Calculated properties

| crystal | space group | case | functional | heat of solution of Pt [eV] | heat of solution of Pt at saturation [eV] | change of volume by one atom of Pt [Å³] |
|---|---|---|---|---|---|---|
| hexagonal tricobalt nitride | - | dilute Pt dopant | DFT-r2SCAN | 0.87 | 1.33 | 6.1 |
| AlB2-type yttrium disilicide | - | dilute Pt dopant | DFT-r2SCAN | -3.42 | -0.75 | -0.4 |
| alpha-Ta5Si3 | I4/mcm | dilute Pt solute | DFT-r2SCAN | -0.60 | 0.40 | 3.2 |
| D03 Ta$_3$W | - | dilute Pt dopant | DFT-r2SCAN | -1.88 | 0.10 | -1.9 |
| orthorhombic zirconium disilicide | Cmcm, No. 63 | dilute Pt dopant | DFT-r2SCAN | -0.88 | 0.87 | 1.7 |
| trigonal CHf$_6$N$_2$ | P$\bar{3}$1m, No. 162 | dilute Pt dopant | DFT-r2SCAN | 0.34 | 2.97 | 17.8 |
| tetragonal SiTi$_2$ | I4/mcm, No. 140 | dilute Pt dopant | DFT-r2SCAN | -1.36 | 1.41 | 5.4 |